First-principles data

BaBiS2F (P4/nmm) | vdW-DF3-opt1 (remark: doubtful: it includes the strain energy of another functional's geometry) | formation energy: -1.9 eV atom⁻¹
La3BiS2 (P-3m1), (11-20) surface, 4.3 Å film | DFT (r2SCAN) | E_surf: 0.9 J/m²
Hf2MnRh, (110) film, about 9 Å thick, with Fe for the outermost Mn | DFT (PBEsol) | average nearest-neighbor distance: 2.643 Å | thickness t measured between outermost atomic centres: 6.754 Å | minimum distance d_min from a substitution site to any atom in the rest of the slab: 2.542 Å
Al1 O3 Si1 (#162), (10-10) slab, 16.4 Å film | HISS | theoretical energy band gap: 5.8 eV
Mo7 Nb9 (#221), W_{Nb} defect (next to 8 Nb), 1 in 18 | DFT (r2SCAN) | mean density of states in a window of roughly ±0.4 eV centred on EF: 0.687 states/eV per atom
LiCr2IO6 (R3) | DFT (r2SCAN) | net spin moment: 0.6 Bohr magnetons per atom
In1 Ni1 Pd1 Zn1 (#216), (110) slab, 6.5 Å film | hybrid DFT (HSE06) | mean density of states in a window of roughly ±0.2 eV centred on EF: 0.374 states/eV per atom
Cs1 Cu1 S1 (#63), (100) slab, 5.3 Å film | optPBE-vdW | IP: 2.4 eV